Simulation summary

Formula & Space group & Theory & Remark & Result \\
\hline
rhombohedral Sr2SbBr & R-3m & r2SCAN+rVV10 & without LO-TO splitting & highest-frequency Γ mode without LO–TO splitting 141 cm-1 \\
monoclinic yttrium oxybromide & C2/m & HSE06 hybrid DFT & - & theoretical lowest direct bandgap 5.62 eV \\